Simulation summary

The reaction 1/2 Br2(g) → Br(surface) on Ru(10-10) surface carrying 13.1 adsorbed bromine atoms per nm², with no termination before adsorption (0.92 nm^2 surface supercell) was studied in r2SCAN+rVV10 (remark: this method missed its lab check; a rebuilt layer, which a real surface needn't reach; r2SCAN+rVV10's magnetism here may be an artefact), where its avg. reaction energy, zero to current coverage equals -1.66 eV and its average reaction energy from 8.7 per nm² to this coverage equals -0.19 eV.
Within r²SCAN, a Rh_Nb center in ζ-Nb2O5 is found to have a distance between Rh and its nearest neighbor O in the -2 charge state of 1.96 Å and a distance of the Rh atom from the lattice site, charge -2 of 0.23 Å.
Within PBEsol on HSE06 geometries, a Fe_Ge center in rutile GeO2 in P42/mnm (charge 0, spin 1, about D2h symmetry, nucleus: O with 1 Fe at 1.87 Å and 2 Ge at 1.87 to 1.91 Å, 1.87 Å from the atom with the most spin, mean of 4 alike) is found to have an isotropic ¹⁷O hyperfine constant A_iso of -1.61 MHz, a ¹⁷O anisotropic HFCC A_aniso (A∥ = A_iso + 2A_aniso) of -7.27 MHz, a quadrupolar coupling constant χ of oxygen-17 of 6.73 MHz and a spin-up minus spin-down electron count in the atom's Voronoi cell of 0.060 electrons.
Within RPBE, P_Sc at the CSL interface between Al3Sc(111) and 3C-SiC(111) with Si termination of the 3C-SiC (1 solute per 1.16 nm², 4:13 surface unit cell match, twist angle 13.9°, SiC strain 4.1% and 4.1%) (remark: the same calculation in r2SCAN missed its lab check; an idealized interface, with no sites tried inside the SiC; the conductor would break within itself first) is found to have a free-surface minus interface segregation energy per solute atom (Rice-Wang, negative = embrittling), with the solute on the Al3Sc fracture surface of 0.84 eV.
Y/H co-substituted polar orthorhombic HfO2, Y at 6.25% of the cation sublattice and H at 3.12% of the anion sublattice (no applied stress, one SQS realization with cell contents Hf30Y2O62H2) was studied in r2SCAN+rVV10, where its mean Born charge of yttrium equals 3.89 e, its mean Born charge of hafnium equals 5.17 e, its mean Born charge of oxygen equals -2.60 e and its mean Born charge of hydrogen equals -0.94 e.
An H atom (neighbours Zn at 1.73 Å (which has 3 O), Zn at 1.74 Å (3 O); nearest O at 2.90 and 2.95 Å) at an O vacancy holding two H (charge +2; as one H on metal and a hydroxyl; the missing O was bonded to 4 Zn; nearest metals Zn at 1.9 Å, Zn at 2.0 Å, Zn at 2.4 Å, Zn at 2.7 Å and Zn at 3.5 Å) in amorphous gallium zinc oxide with an atomic Ga:Zn ratio of 1:5 was studied in r²SCAN (remark: such values missed their lab check, which had only other elements; a learned potential made the glass), where its electric quadrupole coupling constant C_Q of the ²H nucleus equals 0.039 MHz and its asymmetry ηQ of the quadrupole coupling tensor equals 0.76.
one Na atom on a free-standing 1H-MoSe2 sheet missing one complete MoSe_6 trigonal prism was studied in HSE06+rVV10 on r2SCAN+rVV10 geometries (remark: the same calculation in r2SCAN+rVV10 missed its lab check; the empty opening is metastable), where its binding energy at the most stable site, relative to the free atom (positive = bound) equals 2.80 eV, its saddle-point energy for passing through, measured from the free-atom limit equals -2.51 eV, its ΔE at the most stable site, relative to an adatom on the defect-free sheet equals -1.64 eV and its energy at the top of the pass-through path measured from the adatom state on the pristine monolayer equals -1.35 eV.
Within LC-ωPBE-D3(BJ)/SMD//B3LYP-D4, the aqueous cleavage of the Si-O bond of Si(SiH3)3-OH (a cluster model of silicon) by water (helped by H3PO4) (3 further explicit waters, etchant at 1 mol/L, direct path with no adduct) (remark: this method missed its lab check; the change with temperature is unreliable) is found to have a log10 of the Eyring rate constant per bond (s⁻¹) at 80 °C and 1 M etchant of 0.7 and a log10 of the Eyring rate constant per bond (s⁻¹) at 160 °C and 1 M etchant of 1.0.
Interstitial H in θ-Al2O3 in C2/m (net spin 0 μB at charge +1 and 1 μB at charge 0) was studied in r²SCAN (remark: one charge is never the lowest (negative U); such barriers missed their lab check, and real ones can be far lower), where its classical activation energy for hole capture at charge 0, from the CC diagram equals 0.02 eV.
Within r2SCAN+rVV10//rev-vdW-DF2, the decomposition of surface-bound CH3CH2OH to surface-bound CH3CH2O and H on Ir(111) with 2.9 coadsorbed PF3 per nm² (cell cross-section 1.03 nm^2) (remark: the same calculation in rev-vdW-DF2 missed its lab check on clean surfaces' barriers) is found to have a transition-state energy relative to the adsorbed reactant of 0.73 eV, a reverse barrier height, Eb,rev, from products at infinite separation on the surface of 0.59 eV and a coverage-induced shift of the transition-state energy from its clean-surface value, both relative to the gas phase of -0.06 eV.
A Sb_Al center in Nb-Al compound NbAl3 in I4/mmm (most stable of the symmetry-inequivalent sites) was studied in PBEsol on r2SCAN geometries (remark: not checked against measurements), where its solution energy of Sb relative to bulk Sb and bulk Al equals 1.04 eV.
[Cu(Me-amd)]2/O2 thermal ALD of Cu on Cu(111) (doses: 10 Pa for 2 s then 100 Pa for 10 s, with 5 s purges, Me-amd: N,N'-dimethylacetamidinate) was studied in a mean-field microkinetic model on optB88-vdW//rev-vdW-DF2 (worse than guessing on published processes) (remark: this model missed its lab check; the growth of metal is probably false, as such processes give oxides; the precursor already loosens a ligand as it lands; the model has no sink for the precursor's carbon, so any that stays limits growth; saturation is unsure, as dense layers rebuild the surface; no growth of Cu, with solid CuO favoured; that may be false, as this functional puts deposition too far uphill), where its net Cu gain per ALD cycle at a substrate temperature of 100 °C equals 0.00 atoms/nm².
One impact of a neutral 35 eV Ar atom on clean Si0.5Ge0.5(100) with the p(2×2) buckled-dimer reconstruction (incident along the normal, aimed at a point 0.1 Å from the highest atom, which is Ge, on a line that passes 0.09 Å from Ge at the top and 1.84 Å from Ge 1.7 Å below the top, slab at 0 K, depths below the host's highest atom, negative above it) was studied in r2SCAN molecular dynamics (remark: one trajectory, not a mean), where its PE gain (t = 85.1 fs) equals 13.83 eV and its PE gain (t = 461.9 fs) equals 13.07 eV.
Within HSE06 on r2SCAN geometries, an O atom (bonded to 2 Ga and 1 Zn at 1.82 to 1.95 Å) in a-In–Ga–Zn–O with cation ratio In:Ga:Zn = 1:4:1 (sample 4, generated by quenching, no defect introduced) (remark: such values missed their lab check; a learned potential made the glass) is found to have a C_Q (e²qQ/h) of ¹⁷O of 4.87 MHz.
Ba on Hf's site next to C on O's site in monoclinic HfO2 in P21/c (charge +2, on the O site with 3 Hf at 2.04 to 2.14 Å, atom: Hf with 6 O at 2.06 to 2.22 Å and 1 C at 2.39 Å, 2.3 Å from the defect) was studied in HSE06 ΔSCF on r2SCAN geometries (remark: such values missed their lab check, which had only other elements; the frozen core may make Hf's shifts 10 to 20% too large), where its Hf 4f core-electron binding energy shift (ΔCEBE) relative to the pristine lattice equals 0.44 eV.
An In atom (bonded to 5 O; 3.75 Å from the defect) at an O vacancy (charge 0; the missing O was bonded to 2 In and 2 Ga; nearest metals Ga at 1.3 Å, In at 1.9 Å, In at 2.2 Å, Ga at 2.6 Å and Ga at 3.6 Å) in amorphous indium gallium oxide with an atomic In:Ga ratio of 1:1 was studied in r²SCAN (remark: such values missed their lab check, which had only other elements; a learned potential made the glass), where its ¹¹⁵In quadrupolar coupling constant C_Q equals 364 MHz and its asymmetry ηQ of the quadrupole coupling tensor equals 0.46.
A surface F atom (bonded to Al, and to Ti of the adsorbate; 0.2 Å below the adsorbate-free surface's top heavy atom; one of 2 alike) beside intact adsorbed TiCl4 on AlN(0001) surface with three F atoms per four surface Al atoms (surface coverage 1.00 nm⁻²) was studied in r2SCAN ΔSCF on r2SCAN+rVV10 geometries (remark: its lab check passed, but had no case like this; the slab has an unscreened polarization field; the slab's own field lowers the top's lines by roughly 0.55 eV against the substrate's; a bond of the surface opens), where its F 1s core-level binding energy (CLBE, from the surface's pre-adsorption vacuum level, aligned to one measured peak) equals 692.25 eV.
the aqueous cleavage of the W-O bond of WO2(OH)-OWO2OH (a cluster model of WO3) by OH⁻ (3 further explicit waters, etchant at 1 mol/L, hydrolysis) was studied in ωB97M-V/SMD//B3LYP-D4 (remark: this method missed its lab check; the vibrations don't confirm a saddle; includes the metal's uptake of water; the metal may hold too few waters; forms with a further bridge, which can be much lower, were left out), where its Gibbs free energy of activation for W–O bond cleavage at 25 °C relative to the separated reactants equals -82.9 kJ mol⁻¹.
Within HSE06, a Si dangling bond (backed by one Ge, one O and one Si) near the interface of HfO2/SiO2 on Si0.5Ge0.5(001) strained to Si (0.7 Å into the Si0.5Ge0.5 from interface 1, the upper (001) face of Si0.5Ge0.5 against SiO2, total charge 0, reaction: Si• + HCl → Si-Cl + H) (remark: one path at one site in one model; not checked against measurements) is found to have a ΔE(∞), reactants and products each at infinite separation of 0.75 eV.
Within r²SCAN, an O atom (bonded to 1 In and 2 Ga; 2.92 Å from the defect) at an O vacancy holding one H (charge -1; as H on metal; the missing O was bonded to 4 Ga; nearest metals Ga at 1.4 Å, Ga at 1.8 Å, Ga at 2.3 Å, Ga at 2.5 Å and Ga at 3.3 Å) in amorphous In-Ga oxide (In:Ga = 1:5) (remark: such values missed their lab check; a learned potential made the glass; it may ionize in a larger cell; metals trap two of the electrons, and in HSE06 such forms are almost never as stable as charge +1) is found to have a C_Q (e²qQ/h) of ¹⁷O of 5.80 MHz and an asymmetry ηQ of the quadrupole coupling tensor of 0.50.
Within r2SCAN+rVV10//rev-vdW-DF2, the TaI* to Ta* + I* step over Al-terminated Al3Ta(110) pre-covered by C at 9.3 per nm² (cell cross-section 1.4 nm^2) (remark: the same calculation in rev-vdW-DF2 missed its lab check on clean surfaces' barriers; the surface itself rearranges; the layer rearranges into a lower form than its reference; the layer has a lower arrangement that the search missed; counts from the reactant's rearranged layer; the search may have missed a lower arrangement of the layer; may include a further rebuilding of the surface) is found to have a transition-state energy relative to the adsorbed reactant of 0.60 eV.
Within HSE06 on r2SCAN+rVV10 geometries, tetragonal P42/nmc Hf0.5Zr0.5O2 with La substituting 3.12% of the cation sites and F substituting 1.56% of the anion sites (no applied stress, one SQS realization with cell contents Zr16Hf15LaO63F) (remark: not checked against measurements) is found to have a highest occupied energy level vs. that of the polar Pca2_1 polymorph, aligned on the anions of -0.13 eV and a conduction-band offset relative to the polar Pca21 phase (anion-aligned) of 0.08 eV.
the gas-phase formation of SiH2ClOC(CH3)(O) and HCl from SiH2Cl2 and CH3C(O)OH by protonolysis was studied in ωB97M-V//ωB97X-D3(BJ), where its transmission coefficient κ (Eckart tunneling, highest TS, 100 °C) equals 1, its transmission coefficient κ (Eckart tunneling, highest TS, 200 °C) equals 1, its transmission coefficient κ (Eckart tunneling, highest TS, 300 °C) equals 1 and its transmission coefficient κ (Eckart tunneling, highest TS, 400 °C) equals 1.
Within r2SCAN-D4/SMD//B3LYP-D4 with no outer waters, the aqueous conversion of [Co(C9H6NO)(H2O)4]⁺ (octahedral, quartet, ligand bound by 1 phenolic O and 1 ring N) to [Co(C9H6NO)(H2O)3]⁺ (trigonal bipyramidal, quartet, ligand bound by 1 phenolic O and 1 ring N) (balanced by liquid water; ligand, in any protonation state: 8-hydroxyquinolinate) (remark: not checked against measurements) is found to have a ΔG° at 25 °C of 13.1 kJ mol⁻¹.